Computed values

## reaction [Pb(H2O)6]²⁺ + H3SiO4⁻ ⇌ [Pb(H3SiO4)(H2O)3]⁺ + 3 H2O in aqueous solution, ligand, in any protonation state: silicate
ωB97M-V/SMD//B3LYP-D4 with 12 explicit outer waters results
remark: this method missed its lab check; the method's mean absolute error on like measurements is 1.8 log units
log stability constant (log₁₀ K) at 25 °C: 4.3
standard Gibbs free energy of reaction at 25 °C: -24.6 kJ/mol

## reaction of [Ag(H2O)5]⁺ with CN⁻ in water yielding dissolved [Ag(CN)(H2O)2] plus 3 H2O, ligand, in any protonation state: cyanide
LC-ωPBE-D3(BJ)/SMD//B3LYP-D4 with no outer waters results
remark: the same calculation in ωB97M-V/SMD missed its lab check; the method's mean absolute error on like measurements is 8.8 log units; a structure keeps a stray imaginary mode
log stability constant (log₁₀ K) at 25 °C: 20.7

## complexation reaction [Ni(NO3)2(H2O)4] + NO3⁻ → [Ni(NO3)3(H2O)3]⁻ + H2O in water, ligand, in any protonation state: nitrate
r²SCAN-D4/SMD//B3LYP-D4 with 12 explicit outer waters results
remark: the same calculation in ωB97M-V/SMD missed its lab check; the method's mean absolute error on like measurements is 1.9 log units
log stability constant (log₁₀ K) at 25 °C: -1.0

## reaction [CrCl4(H2O)2]⁻ + Cl⁻ ⇌ [CrCl5(H2O)]²⁻ + H2O in aqueous solution
ωB97M-V/C-PCM//B3LYP-D4 with no outer waters results
remark: the same calculation in ωB97M-V/SMD missed its lab check
log stability constant (log₁₀ K) at 25 °C: -0.1

## reaction [Ru(H2O)6]²⁺ + C5H7O2⁻ ⇌ [Ru(C5H7O2)(H2O)4]⁺ + 2 H2O in aqueous solution, ligand, in any protonation state: acetylacetonate
PBE0-D3(BJ)/SMD//B3LYP-D4 with 12 explicit outer waters results
remark: the same calculation in ωB97M-V/SMD missed its lab check; the method's mean absolute error on like measurements is 2.2 log units; a structure keeps a stray imaginary mode
log stability constant (log₁₀ K) at 25 °C: 15.8

## NH3 binding to [Ga(NH3)(H2O)5]³⁺ in water (giving [Ga(NH3)2(H2O)4]³⁺ + H2O)
ωB97M-V/SMD//B3LYP-D4 with 12 explicit outer waters results
remark: this method missed its lab check; the method's mean absolute error on like measurements is 1.8 log units
log stability constant (log₁₀ K) at 25 °C: 4.4
standard Gibbs free energy of reaction at 25 °C: -25.3 kJ/mol

## the aqueous equilibrium [ZrCl5(H2O)]⁻ + Cl⁻ ⇌ [ZrCl6]²⁻ + H2O
PBE0-D3(BJ)/SMD//B3LYP-D4 with 12 explicit outer waters results
remark: the same calculation in ωB97M-V/SMD missed its lab check; the method's mean absolute error on like measurements is 2.2 log units
log stability constant (log₁₀ K) at 25 °C: -6.4

## the aqueous equilibrium [HfF4(H2O)2] + F⁻ ⇌ [HfF5(H2O)2]⁻
r²SCAN-D4/SMD//B3LYP-D4 with 12 explicit outer waters results
remark: the same calculation in ωB97M-V/SMD missed its lab check; the method's mean absolute error on like measurements is 1.9 log units
log stability constant (log₁₀ K) at 25 °C: 5.1

## [Bi(H2O)8]^3+ + H2PO4^- <=> [Bi(H2PO4)(H2O)7]^2+ + H2O (aqueous), ligand, in any protonation state: phosphate
LC-ωPBE-D3(BJ)/SMD//B3LYP-D4 with no outer waters results
remark: the same calculation in ωB97M-V/SMD missed its lab check; the method's mean absolute error on like measurements is 8.8 log units
log stability constant (log₁₀ K) at 25 °C: 7.1

## reaction [Pd(H2O)4]²⁺ + NO3⁻ ⇌ [Pd(NO3)(H2O)3]⁺ + H2O in aqueous solution, ligand, in any protonation state: nitrate
ωB97M-V/C-PCM//B3LYP-D4 with no outer waters results
remark: the same calculation in ωB97M-V/SMD missed its lab check
log stability constant (log₁₀ K) at 25 °C: 9.3

## reaction [MoCl5(H2O)]⁻ + Cl⁻ ⇌ [MoCl6]²⁻ + H2O in aqueous solution
ωB97M-V/C-PCM//B3LYP-D4 with no outer waters results
remark: the same calculation in ωB97M-V/SMD missed its lab check; a species may have a lower form
log stability constant (log₁₀ K) at 25 °C: 4.0

## the aqueous equilibrium [Al(H2O)6]³⁺ + C5H7O2⁻ ⇌ [Al(C5H7O2)(H2O)4]²⁺ + 2 H2O, ligand, in any protonation state: acetylacetonate
DLPNO-CCSD(T)/CBS//B3LYP-D4 plus ωB97M-V/SMD solvation with no outer waters results
remark: the same calculation in ωB97M-V/SMD missed its lab check; the method's mean absolute error on like measurements is 9.5 log units
log stability constant (log₁₀ K) at 25 °C: 24.0

## reaction [HfCl3(H2O)5]⁺ + Cl⁻ ⇌ [HfCl4(H2O)2] + 3 H2O in aqueous solution
PBE0-D3(BJ)/SMD//B3LYP-D4 with no outer waters results
remark: the same calculation in ωB97M-V/SMD missed its lab check; the method's mean absolute error on like measurements is 8.8 log units
log stability constant (log₁₀ K) at 25 °C: 14.7

## [Co(H2O)6]^3+ + NO3^- <=> [Co(NO3)(H2O)5]^2+ + H2O (aqueous), ligand, in any protonation state: nitrate
r²SCAN-D4/SMD//B3LYP-D4 with no outer waters results
remark: the same calculation in ωB97M-V/SMD missed its lab check; the method's mean absolute error on like measurements is 8.8 log units
log stability constant (log₁₀ K) at 25 °C: 8.1

## aqueous-phase conversion of [Co(H2O)6]³⁺ to [CoF(H2O)5]²⁺ by coordination of F⁻ and loss of H2O
r²SCAN-D4/SMD//B3LYP-D4 with 12 explicit outer waters results
remark: the same calculation in ωB97M-V/SMD missed its lab check; the method's mean absolute error on like measurements is 1.9 log units
log stability constant (log₁₀ K) at 25 °C: 5.2

## the aqueous equilibrium [Ru(H2O)6]³⁺ + C4H2O4²⁻ ⇌ [Ru(C4H3O4)(OH)(H2O)4]⁺ + H2O, ligand, in any protonation state: maleate
PBE0-D3(BJ)/SMD//B3LYP-D4 with 12 explicit outer waters results
remark: the same calculation in ωB97M-V/SMD missed its lab check; the method's mean absolute error on like measurements is 2.2 log units
log stability constant (log₁₀ K) at 25 °C: 7.2

## aqueous-phase conversion of [Fe(H2O)6]³⁺ to [FeCl(H2O)5]²⁺ by coordination of Cl⁻ and loss of H2O
ωB97M-V/SMD//B3LYP-D4 with no outer waters results
remark: this method missed its lab check; the method's mean absolute error on like measurements is 8.1 log units
log stability constant (log₁₀ K) at 25 °C: 14.5
standard Gibbs free energy of reaction at 25 °C: -82.6 kJ/mol

## [Mn(H2O)6]²⁺ + SO4²⁻ = [Mn(SO4)(H2O)5] + H2O (aqueous), ligand, in any protonation state: sulfate
ωB97M-V/C-PCM//B3LYP-D4 with no outer waters results
remark: the same calculation in ωB97M-V/SMD missed its lab check
log stability constant (log₁₀ K) at 25 °C: 16.2

## the aqueous equilibrium [Ni(H2O)6]²⁺ + C6H5N3 ⇌ [Ni(C6H5N3)(H2O)5]²⁺ + H2O, ligand, in any protonation state: benzotriazole
ωB97M-V/SMD//B3LYP-D4 with 12 explicit outer waters results
remark: this method missed its lab check; the method's mean absolute error on like measurements is 1.8 log units
log stability constant (log₁₀ K) at 25 °C: 2.6
standard Gibbs free energy of reaction at 25 °C: -14.8 kJ/mol

## the aqueous equilibrium [Zn(H2O)6]²⁺ + NO3⁻ ⇌ [Zn(NO3)(H2O)5]⁺ + H2O, ligand, in any protonation state: nitrate
PBE0-D3(BJ)/SMD//B3LYP-D4 with 12 explicit outer waters results
remark: the same calculation in ωB97M-V/SMD missed its lab check; the method's mean absolute error on like measurements is 2.2 log units
log stability constant (log₁₀ K) at 25 °C: 1.1

## reaction [Cu(H2O)6]²⁺ + C2H4NO2⁻ ⇌ [Cu(C2H4NO2)(H2O)3]⁺ + 3 H2O in aqueous solution, ligand, in any protonation state: acetohydroxamate
LC-ωPBE-D3(BJ)/SMD//B3LYP-D4 with no outer waters results
remark: the same calculation in ωB97M-V/SMD missed its lab check; the method's mean absolute error on like measurements is 8.8 log units
log stability constant (log₁₀ K) at 25 °C: 24.3

## replacement of H2O by F⁻ in aqueous [RuF5(H2O)]²⁻ to form [RuF6]³⁻
LC-ωPBE-D3(BJ)/SMD//B3LYP-D4 with no outer waters results
remark: the same calculation in ωB97M-V/SMD missed its lab check; the method's mean absolute error on like measurements is 8.8 log units
log stability constant (log₁₀ K) at 25 °C: 4.1

## [Fe(H2O)6]^3+ + NO2^- <=> [Fe(NO2)(H2O)5]^2+ + H2O (aqueous), ligand, in any protonation state: nitrite
LC-ωPBE-D3(BJ)/SMD//B3LYP-D4 with no outer waters results
remark: the same calculation in ωB97M-V/SMD missed its lab check; the method's mean absolute error on like measurements is 8.8 log units
log stability constant (log₁₀ K) at 25 °C: 7.7

## the aqueous equilibrium [Zn(H2O)6]²⁺ + H2PO4⁻ ⇌ [Zn(H2PO4)(H2O)5]⁺ + H2O, ligand, in any protonation state: phosphate
LC-ωPBE-D3(BJ)/SMD//B3LYP-D4 with no outer waters results
remark: the same calculation in ωB97M-V/SMD missed its lab check; the method's mean absolute error on like measurements is 8.8 log units
log stability constant (log₁₀ K) at 25 °C: 5.1

## reaction [Mn(H2O)6]²⁺ + C2H3O2⁻ ⇌ [Mn(C2H3O2)(H2O)4]⁺ + 2 H2O in aqueous solution, ligand, in any protonation state: acetate
ωB97M-V/SMD//B3LYP-D4 with no outer waters results
remark: this method missed its lab check; the method's mean absolute error on like measurements is 8.1 log units
log stability constant (log₁₀ K) at 25 °C: 6.7
standard Gibbs free energy of reaction at 25 °C: -38.5 kJ/mol

## the aqueous equilibrium [Fe(H2O)6]³⁺ + C3H3N2⁻ ⇌ [Fe(C3H4N2)(OH)(H2O)4]²⁺ + H2O, ligand, in any protonation state: pyrazole
r²SCAN-D4/SMD//B3LYP-D4 with 12 explicit outer waters results
remark: the same calculation in ωB97M-V/SMD missed its lab check; the method's mean absolute error on like measurements is 1.9 log units
log stability constant (log₁₀ K) at 25 °C: 12.6

## complexation reaction [NiCl2(H2O)4] + Cl⁻ ⇌ [NiCl3(H2O)3]⁻ + H2O in aqueous solution
r²SCAN-D4/SMD//B3LYP-D4 with 12 explicit outer waters results
remark: the same calculation in ωB97M-V/SMD missed its lab check; the method's mean absolute error on like measurements is 1.9 log units
log stability constant (log₁₀ K) at 25 °C: -3.4

## the aqueous equilibrium [Cu(H2O)4]⁺ + H2NSO3⁻ ⇌ [Cu(H2NSO3)(H2O)3] + H2O, ligand, in any protonation state: sulfamate
ωB97M-V/SMD//B3LYP-D4 with no outer waters results
remark: this method missed its lab check; the method's mean absolute error on like measurements is 8.1 log units
log stability constant (log₁₀ K) at 25 °C: 3.0
standard Gibbs free energy of reaction at 25 °C: -17.4 kJ/mol

## reaction [Pt(H2O)4]²⁺ + C6H4N3⁻ ⇌ [Pt(C6H5N3)(OH)(H2O)2]⁺ + H2O in aqueous solution, ligand, in any protonation state: benzotriazole
DLPNO-CCSD(T)/CBS//B3LYP-D4 plus ωB97M-V/SMD solvation with no outer waters results
remark: the same calculation in ωB97M-V/SMD missed its lab check; the method's mean absolute error on like measurements is 9.5 log units
log stability constant (log₁₀ K) at 25 °C: 25.9

## [Bi(H2O)8]³⁺(aq) + C3H3N2⁻(aq) ⇌ [Bi(C3H4N2)(OH)(H2O)4]²⁺(aq) + 3 H2O, ligand, in any protonation state: pyrazole
DLPNO-CCSD(T)/CBS//B3LYP-D4 plus ωB97M-V/SMD solvation with no outer waters results
remark: the same calculation in ωB97M-V/SMD missed its lab check; the method's mean absolute error on like measurements is 9.5 log units
log stability constant (log₁₀ K) at 25 °C: 25.4

## the aqueous equilibrium [AlF4(H2O)2]⁻ + F⁻ ⇌ [AlF5(H2O)]²⁻ + H2O
r²SCAN-D4/SMD//B3LYP-D4 with 12 explicit outer waters results
remark: the same calculation in ωB97M-V/SMD missed its lab check; the method's mean absolute error on like measurements is 1.9 log units
log stability constant (log₁₀ K) at 25 °C: -2.9

## reaction [Mn(H2O)6]²⁺ + CH2N5⁻ ⇌ [Mn(CH2N5)(H2O)5]⁺ + H2O in aqueous solution, ligand, in any protonation state: 5-aminotetrazolate
LC-ωPBE-D3(BJ)/SMD//B3LYP-D4 with no outer waters results
remark: the same calculation in ωB97M-V/SMD missed its lab check; the method's mean absolute error on like measurements is 8.8 log units
log stability constant (log₁₀ K) at 25 °C: 4.7